ScCoPdIn (space group #216) / DFT (r2SCAN) / avg. Bader charge (Sc) 1.56 e / avg. Bader charge (Co) -0.46 e / avg. Bader charge (Pd) -1.19 e / avg. Bader charge (In) 0.08 e
BaPtWO6 (space group P312) / DFT (r2SCAN) / avg. Bader charge (Ba) 1.72 e / avg. Bader charge (Pt) 1.64 e / avg. Bader charge (W) 3.11 e / avg. Bader charge (O) -1.08 e
YRh4Ga3 (space group #166) / DFT (r2SCAN) / avg. Bader charge (Y) 1.63 e / avg. Bader charge (Rh) -0.77 e / avg. Bader charge (Ga) 0.49 e
VRhPd (space group #107) / DFT (r2SCAN) / avg. Bader charge (V) 1.14 e / avg. Bader charge (Rh) -0.60 e / avg. Bader charge (Pd) -0.54 e
BaAg3Ga2 (space group #63) / DFT (r2SCAN) / avg. Bader charge (Ba) 1.27 e / avg. Bader charge (Ag) -0.46 e / avg. Bader charge (Ga) 0.06 e
Cr2RuPt9 (space group #123) / DFT (r2SCAN) / avg. Bader charge (Cr) 1.18 e / avg. Bader charge (Ru) 0.57 e / avg. Bader charge (Pt) -0.33 e
InGeIrO6 (space group #163) / DFT (r2SCAN) / avg. Bader charge (In) 2.05 e / avg. Bader charge (Ge) 2.53 e / avg. Bader charge (Ir) 2.05 e / avg. Bader charge (O) -1.10 e
Rh2Pt (space group #62) / DFT (r2SCAN) / avg. Bader charge (Rh) 0.13 e / avg. Bader charge (Pt) -0.25 e
copper(I) sulfate (space group #70) / r2SCAN+rVV10 / avg. Bader charge (Cu) 0.72 e / avg. Bader charge (S) 4.06 e / avg. Bader charge (O) -1.38 e
MnSb2N4H8S4 (space group #15) / r2SCAN+rVV10 / avg. Bader charge (Mn) 1.41 e / avg. Bader charge (Sb) 1.22 e / avg. Bader charge (N) -0.82 e / avg. Bader charge (H) 0.41 e / avg. Bader charge (S) -0.96 e
C27H18Br2 (space group #5) / r2SCAN+rVV10 / avg. Bader charge (C) -0.03 e / avg. Bader charge (H) 0.06 e / avg. Bader charge (Br) -0.10 e
C10H10CoI (space group #63) / r2SCAN+rVV10 / avg. Bader charge (Co) 0.81 e / avg. Bader charge (C) -0.13 e / avg. Bader charge (H) 0.12 e / avg. Bader charge (I) -0.75 e